Q: What does vdW-DF-cx give for S1 Se5 Zr3 (Cm, monoclinic)?
A: The calculated E$_{gap}$ is 0.5 eV.

Q: What does hybrid DFT (HSE06) give for a (110) slab of Hf3 Mn2 Pd1 (P4/mmm, tetragonal) (slab thickness = 6.7 Å) (remark: doubtful: it includes the strain energy of another functional's geometry)?
A: The surface energy γ is 1.3 J m⁻².

Q: What does DFT (r2SCAN) give for MgCoCuO3 (Pmn21) (remark: doubtful)?
A: The spin polarisation of the electronic states near the Fermi level is -50.22 %.

Q: What does HISS+SOC give for a (110) slab of Nb1 Pd1 Ti1 Zn1 (P4mm, tetragonal) (slab thickness = 4.0 Å)?
A: The calculated E$_{gap}$ is 0.0 eV.

Task: estimate the DFT (PBEsol) result for the (110) surface of OsAl (Pm-3m) (12.7 Å film).
Answer: WF 5.0 eV

Q: What does hybrid DFT (HSE06) give for a neutral Ag-on-Ge antisite defect (Ag$_\text{Ge}$) in Ag2 Ge1 Sn1 Te4 (Fmm2, orthorhombic) (32-atom host supercell)?
A: The electronic DOS in a window of about ±0.4 eV centered on the Fermi energy is 0.217 states/eV per atom.

Task: estimate the HSE12s result for a nanosheet of Sb3 Se4 (R$\bar{3}$m, rhombohedral) (2 layers thick).
Answer: calculated E$_{gap}$ 0.0 eV

Q: What does r2SCAN+rVV10 give for a neutral Mn-on-Cu antisite in MnCuZn6 (P4/mmm) (32-atom cell)?
A: The electronic DOS in a window of about ±0.4 eV centered on the Fermi energy is 0.319 states/eV per atom, the spin polarisation of the electronic states near the Fermi level is -33.39 %, the cell spin magnetic moment is 17.31 μ_B and the maximum atom-resolved spin moment is 3.794 μ_B.